Computed values

r2SCAN+rVV10 shifted to the HSE06 gap predicts that Rb3OBr (Pm-3m) has a direct absorption at 589 nm of 2.1 per μm and an efficiency of an ideal solar cell 0.5 μm thick by direct absorption of 25.6 %. DFT (r2SCAN) predicts that In₈AgMg₂ (P4/mmm) has a volume of 24.4 Å³ per atom. DFT (r2SCAN) gives FeY₃Se (P2₁/m) a nearest neighbours (Fe–Fe) of 2.40 Å, a nearest neighbours (Y–Fe) of 2.87 Å and a nearest neighbours (Y–Se) of 2.98 Å. DFT (r2SCAN) predicts that AgLa₃ (Imm2) has a states at the Fermi level per eV per atom of its element (La 5d) of 0.98, a states at the Fermi level per eV per atom of its element (La 4f) of 0.092 and a states at the Fermi level per eV per atom of its element (Ag 4d) of 0.051. r2SCAN+U gives OsCoSr₂O₆ (P-1) a mean Bader basin volume (Sr) of 15.7 Å³, a mean Bader basin volume (Co) of 8.5 Å³, a mean Bader basin volume (Os) of 9.8 Å³ and a mean Bader basin volume (O) of 12.2 Å³. r2SCAN+rVV10 gives C₂₄H₁₂I₄N₂ (P-1) a nearest neighbours (C–H) of 1.08 Å, a nearest neighbours (C–C) of 1.22 Å, a nearest neighbours (C–N) of 1.32 Å and a nearest neighbours (C–I) of 2.10 Å. DFT (r2SCAN) gives In₂ZnAg₄ (C2/m) a states at the Fermi level per eV per atom of its element (Ag 4d) of 0.041, a states at the Fermi level per eV per atom of its element (Zn 3d) of 0.005, a states at the Fermi level per eV per atom of its element (In 5s) of 0.11 and a states at the Fermi level per eV per atom of its element (In 5p) of 0.42. DFT (r2SCAN) predicts that SrZn2InGa (Imm2) has a volume of 21.9 Å³ per atom. DFT (r2SCAN) predicts that InCu₂YBa₂O₇ (P4/mmm) has a gap slope with pressure of 1.2 meV/GPa, a calculated gap slope with log volume of -0.14 eV, a calculated least direct gap slope with log volume of -1.99 eV, a log moment slope with log volume of 0.14 and a hydrostatic bulk modulus of 112 GPa. r2SCAN+rVV10 predicts that In₂Cs₃Cl₉ (R-3c) has an elastic constant (C11) of 36.4 GPa, an elastic constant (C12) of 12.9 GPa, an elastic constant (C13) of 9.0 GPa, an elastic constant (C33) of 30.6 GPa, an elastic constant (C44) of 7.8 GPa and an elastic constant (C14) of 0.3 GPa. DFT (r2SCAN) predicts that Zn2GeSiN4 (I-4) has a bulk modulus of 202 GPa. DFT (r2SCAN) predicts that AlZn₈ (I4/mmm) has an interband ε2 (0.5 eV) of 84, an interband ε2 (0.75 eV) of 43, an interband ε2 (1 eV) of 29, an interband ε2 (1.25 eV) of 17, an interband ε2 (1.5 eV) of 16 and an interband ε2 (2 eV) of 35.